First-principles data

We ran r²SCAN+rVV10 on the reaction [CH3O3S]* + Ru(tmm)(CO)3 → [CH3O3S]Ru(tmm)(CO)2* + CO (Ru(tmm)(CO)3 = tricarbonyl(trimethylenemethane)ruthenium) at a full inhibitor layer of methanesulfonic acid (bound by MeSO3H + NH2* → CH3SO3* + NH3; 3.4 per nm²), less one molecule per cell, on a-Si3N4 with 4.3 NH2/nm² and 4.3 NH/nm² (1.16 nm² cell) (remark: an unconfirmed saddle; one patch of a glass that a learned potential made; the slab has a lower form) and found that its d(Ru–O) of the reacting pair at the TS is 2.65 angstrom and its d(Ru–C) of the reacting pair at the TS is 2.72 angstrom.
When the gas-phase reaction Al(CH3CH(CH2)CH3)2(iPr-amd) → AlH(CH3CH(CH2)CH3)(iPr-amd) + CH3C(CH2)CH3 (iPr-amd: N,N'-diisopropylacetamidinate) is calculated with transition-state theory on r²SCAN-D4//PBE0-D3(BJ) with Lindemann falloff (remark: the same calculation in ωB97M-V missed its lab check on main-group rates), the log10(k_uni/s⁻¹) at 300 °C, 100 Pa N2 buffer gas is -3.0.
We ran HSE06 on r²SCAN geometries on a Zn atom (bonded to 4 O; 2.58 Å from the defect) at interstitial H (charge +1; as a hydroxyl; nearest metals Zn at 2.5 Å, Zn at 2.5 Å, Zn at 2.6 Å, Zn at 2.7 Å and Zn at 2.8 Å) in amorphous indium zinc oxide with an atomic In:Zn ratio of 1:5 (remark: such values missed their lab check; a learned potential made the glass; includes a lasting rearrangement of the glass) and found that its QCC C_Q for Zn-67 is 25.7 MHz.
We ran PBEsol on tetragonal (P42/nmc) Hf0.5Zr0.5O2 with Sc on 6.25% of the cation sites, compensating vacancies on 1.56% of the O sites and uncompensated vacancies on 1.56% of the O sites (stress-free, one quasi-random Hf15Zr15Sc2O62 cell) (remark: not checked against measurements; the tetragonal cell is distorted, and is tetragonal only on average) and found that its min(apc, bpc, cpc) is 5.059 angstrom, its bpc (apc ≤ bpc ≤ cpc) is 5.062 angstrom and its longest pseudocubic lattice constant is 5.150 angstrom.
We ran PBE0-D3(BJ) on the gas-phase reaction ReCp(CO)2(N2) → ReCp(CO)(N2) + CO and found that its reactant Re-C distance to the leaving group is 1.904 angstrom, its cumulative Wiberg-Mayer bond order of the leaving ligand to the remaining fragment is 1.18, its reciprocal of the compliance constant of the bond that breaks is 392 N/m, its Bader charge of the leaving ligand in the reactant is -0.33 e and its De (frozen fragment geometries) is 332 kJ mol⁻¹.
We ran r²SCAN+rVV10//rev-vdW-DF2 on MoF2* on F-precovered Mo(110), 3.6 F nm⁻² (1.12 nm² cell) (remark: the same calculation in rev-vdW-DF2 missed its lab check on clean surfaces) and found that its formation energy, ΔE_form, using solid Mo, HF gas and H2 gas as references is -2.25 eV and its change in adsorption energy relative to the clean surface (positive = weaker binding) is -0.12 eV.
We ran r²SCAN ΔSCF on an O atom (neighbours In at 2.03 Å (which has 6 O), In at 2.06 Å (4 O), In at 2.39 Å (6 O), In at 2.42 Å (6 O); 2.51 Å from the defect) at an O vacancy holding two H (charge 0; as two H on metals; the missing O was bonded to 3 In; nearest metals In at 1.9 Å, In at 2.1 Å, In at 2.1 Å, In at 3.7 Å and In at 3.7 Å) in amorphous indium gallium oxide with an atomic In:Ga ratio of 3:1 (remark: not checked against measurements; a learned potential made the glass) and found that its O 1s BE shift vs. mean O BE of the defect-free film is -0.43 eV.
When the decomposition PF3* → PF2* + F* over Ni-terminated δ-Ni2Si(100), indexed with b < a < c is calculated with rev-vdW-DF2, the r(F···P) of the scissile bond in the transition structure is 2.13 angstrom, the TS imaginary mode frequency with a frozen slab (absolute value) is 219 cm-1, the net Bader charge on the adsorbate in the activated complex is -0.50 e and the E_ZPE(TS) − E_ZPE(IS) is -0.05 eV.